Y$_5$Ru$_2$Au (Fmmm), neutral missing ruthenium atom (site 1 of 2), 32-atom supercell
functional: r2SCAN
mean outward relaxation of the nearest neighbours around the defect: 0.044 angstrom
largest atomic shift in the host crystal: 0.103 angstrom

Si$_5$C (P-3m1), neutral missing silicon atom (site 2 of 5), 36-atom supercell
functional: r2SCAN
mean outward relaxation of the nearest neighbours around the defect: -0.319 angstrom
largest atomic shift in the host crystal: 0.337 angstrom

Cr$_3$Se$_8$ (R-3), neutral missing selenium atom (4-fold site), 33-atom supercell
functional: PBEsol
mean outward relaxation of the nearest neighbours around the defect: -0.055 angstrom
largest atomic shift in the host crystal: 0.379 angstrom

PbSn$_2$SSe$_2$ (I4/mmm), neutral missing selenium atom, 30-atom supercell
functional: r2SCAN
mean outward relaxation of the nearest neighbours around the defect: -0.144 angstrom

Ga4N3P (R3m), neutral P vacancy, 32-atom cell
functional: r2SCAN
mean outward relaxation of the nearest neighbours around the defect: -0.197 angstrom
largest atomic shift in the host crystal: 0.288 angstrom

La$_5$AlSe$_8$ (I-4), neutral missing lanthanum atom (site 2 of 2), 28-atom supercell
functional: PBEsol
mean outward relaxation of the nearest neighbours around the defect: 0.141 angstrom
largest atomic shift in the host crystal: 0.900 angstrom

GaAl7As4Sb4 (R3), neutral Al vacancy (site 2 of 3), 32-atom cell
functional: r2SCAN
mean outward relaxation of the nearest neighbours around the defect: -0.069 angstrom
largest atomic shift in the host crystal: 0.566 angstrom

In$_3$GaSe$_2$S$_2$ (P3m1), neutral missing indium atom (site 2 of 6), 48-atom supercell
functional: r2SCAN+D3(BJ)
mean outward relaxation of the nearest neighbours around the defect: -0.437 angstrom
largest atomic shift in the host crystal: 1.790 angstrom

Ta$_2$NbMoCo$_8$ (P3m1), neutral missing cobalt atom (site 3 of 4), 36-atom supercell
functional: r2SCAN
mean outward relaxation of the nearest neighbours around the defect: -0.065 angstrom
largest atomic shift in the host crystal: 0.068 angstrom

In$_2$Ga$_4$PSb$_5$ (P3m1), neutral missing phosphorus atom, 48-atom supercell
functional: PBEsol
mean outward relaxation of the nearest neighbours around the defect: -0.456 angstrom
largest atomic shift in the host crystal: 2.093 angstrom

SrBPO5 (P3121), neutral O vacancy (next to 1 P), 24-atom cell
functional: HSE06
mean outward relaxation of the nearest neighbours around the defect: -0.133 angstrom
largest atomic shift in the host crystal: 0.384 angstrom

TaCrAlC (P-6m2), neutral Cr vacancy, 32-atom cell
functional: PBEsol
mean outward relaxation of the nearest neighbours around the defect: -0.012 angstrom
largest atomic shift in the host crystal: 0.074 angstrom

Ga$_4$BAs$_3$Sb$_2$ (R3m), neutral missing arsenic atom (site 1 of 3), 40-atom supercell
functional: r2SCAN
mean outward relaxation of the nearest neighbours around the defect: -0.618 angstrom
largest atomic shift in the host crystal: 2.514 angstrom

Pt2PdF9 (P321), neutral Pt vacancy, 36-atom cell
functional: PBEsol
mean outward relaxation of the nearest neighbours around the defect: 0.178 angstrom
largest atomic shift in the host crystal: 0.715 angstrom

HfWN (P3m1), neutral Hf vacancy, 27-atom cell
functional: r2SCAN
mean outward relaxation of the nearest neighbours around the defect: -0.013 angstrom
largest atomic shift in the host crystal: 0.066 angstrom

CsNiC$_2$N$_2$Br (I4/mmm), neutral missing nitrogen atom, 28-atom supercell
functional: r2SCAN
remark: doubtful: the result may have an error that comes from the set-up or the analysis
mean outward relaxation of the nearest neighbours around the defect: -0.145 angstrom
largest atomic shift in the host crystal: 0.280 angstrom